- Ba₄SrTl₂Bi (space group I4/mcm, No. 140): r²SCAN+rVV10 maximum on-site magnetic moment 0.13 μ_B, μ_0M_s 0.03 T, Fermi-level spin polarization magnitude 98 %, min(E_non-FM) − EFM 66 meV per magnetic atom
- CsRbFe₄O₈ (space group R3, No. 146): DFT (r2SCAN) maximum on-site magnetic moment 3.71 μ_B, μ_0M_s 0.10 T, Fermi-level spin polarization magnitude 100 %, min(E_non-FM) − EFM -247 meV per magnetic atom
- chromium(III) fluoride (space group P6/mmm, No. 191): r²SCAN+U maximum on-site magnetic moment 2.40 μ_B, μ_0M_s 0.00 T, min(E_non-FM) − EFM -31 meV per magnetic atom [experiment: CrF3 (rhombohedral VF3 type, R-3c): ordered moment = 3 μB (for Cr, neutron diffraction)]
- Ba₂Cu₂USe₅ (space group C2/m, No. 12): r²SCAN+rVV10 maximum on-site magnetic moment 2.03 μ_B, μ_0M_s 0.09 T
- Mo₂CrB₂ (space group P4/mbm, No. 127): DFT (r2SCAN) maximum on-site magnetic moment 0.95 μ_B, μ_0M_s 0.00 T, Fermi-level spin polarization magnitude 0.0 %, min(E_non-FM) − EFM -20 meV per magnetic atom
- Eu2SiS4 (space group P21/m): DFT (r2SCAN) (remark: the magnetic order is undecided) maximum on-site magnetic moment 6.86 μ_B, μ_0M_s 0.96 T, min(E_non-FM) − EFM 0.0 meV per magnetic atom
- GdYMg₂Au₄ (space group P4/mmm, No. 123): DFT (r2SCAN) maximum on-site magnetic moment 7.10 μ_B, μ_0M_s 0.52 T, Fermi-level spin polarization magnitude 0.0 %, min(E_non-FM) − EFM 8 meV per magnetic atom
- FeCr3S6 (space group R3): DFT (PBEsol) maximum on-site magnetic moment 2.41 μ_B, μ_0M_s 0.29 T, Fermi-level spin polarization magnitude 42 %
- GdRh₃Si₂ (space group Imma, No. 74): DFT (r2SCAN) maximum on-site magnetic moment 7.07 μ_B, μ_0M_s 0.87 T, Fermi-level spin polarization magnitude 3 %, min(E_non-FM) − EFM 7 meV per magnetic atom
- Li₂CuF₄ (space group C2/m, No. 12): DFT (r2SCAN) maximum on-site magnetic moment 0.76 μ_B, μ_0M_s 0.00 T, min(E_non-FM) − EFM -1 meV per magnetic atom
- LiEuTi₂O₆ (space group R3, No. 146): DFT (r2SCAN) maximum on-site magnetic moment 5.94 μ_B, μ_0M_s 0.58 T, min(E_non-FM) − EFM 1 meV per magnetic atom
- CuMo₂O₇ (space group C2/c, No. 15): DFT (r2SCAN) (remark: the magnetic order is undecided) maximum on-site magnetic moment 0.67 μ_B, μ_0M_s 0.00 T, min(E_non-FM) − EFM 0.0 meV per magnetic atom